r2SCAN run on hexagonal Ga7Pd12Sr2 (P-6), (12-31) surface finished: surface energy σ = 1.14 J/m2
r²SCAN+rVV10 run on rhombohedral CaO3Ti (R-3), (01-12) surface finished: surface energy σ = 1.12 J/m2
r2SCAN run on BiThTe (P4/nmm), (001) surface finished: surface energy σ = 0.42 J/m2
PBEsol run on orthorhombic Co3Ge5Sc2 (Cmc21), (041) surface, ISPIN = 1 finished: surface energy σ = 1.52 J/m2